- ordered InSe0.75S0.25 [P3m1], -2% (0001) biaxial strain: MACE-MPA-0+D3(BJ) (machine-learned potential) volume 29 Å³/atom
- In2GaAl3N6 [P31m], P31m order with 33% unlike pairs: DFT (PBE) density 5.128 g/cm³, mean distance to the nearest neighbour 1.953 Å, lattice constant a 5.683 Å, lattice constant c 10.75 Å
- ordered Ge0.25Si0.75O2 [C2/m]: PBE+D3(BJ) hole mass (harmonic mean over directions) 1.313 m_e
- BaSc2HfO6 [R32]: PBE+U+D3(BJ)-ATM (remark: doubtful) hole mass (harmonic mean over directions) 0.944 m_e
- BaPtAs [P213]: MS2 density of states within about 0.4 eV of the Fermi level 0.415 states/eV per atom
- WCrS2Se2 [P3m1], -2% biaxial strain in the (0001) plane: PBE+D3(BJ) lowest optical phonon at the zone centre (negative if imaginary) 32.76 cm⁻¹
- TiNiSi-type MnNiSi: DFT (PBE) volume 12 Å³/atom
- ordered Hf0.5Zr0.5 [R-3m]: WC (remark: doubtful: it includes the strain energy of another functional's geometry) energy of formation 0.1 eV/atom
- SrAl2ZrO6 [P4/mmm], at p = 6 GPa: DFT (PBEsol) mean electron mass 0.57 m_e
- ordered Cd0.25Zn0.25Hg0.5Te [P-42m], ε_[001] = +2%, uniaxial: CHGNet 0.3.0 (machine-learned potential) (remark: without LO-TO splitting) top optical phonon 128 cm-1
- MgCdZn2O4 [Pmm2]: MACE-MPA-0 (machine-learned potential) (remark: without LO-TO splitting) top optical phonon 517 cm-1
- Cd3Zn3S5Se [P3m1], ε_[11-20] = +3%, uniaxial: DFT-LDA hole mass (harmonic mean over directions) 0.302 m_e, energy relative to the unstrained cell 3.914 meV/atom, uniaxial stress, positive in tension 1.902 GPa
- YAgSTe [Pmm2]: DFT (PBEsol) volume 24 Å³/atom
- cubic BaTiO3 [Pm-3m]: hybrid DFT (HSE06) theoretical band gap 3.1 eV; vs experimental value: band gap 3.41 eV (thermal gap from high-temperature equilibrium conductivity (above 600 C), conductivity minimum vs PO2)
- NaSr2OsS6 [Fm-3m], at 3 GPa: DFT (PBEsol) volume 21 Å³/atom
- Al4As3Sb [R3m], at 4 GPa: SevenNet-0 (machine-learned potential) (remark: without LO-TO splitting) top optical phonon 362 cm-1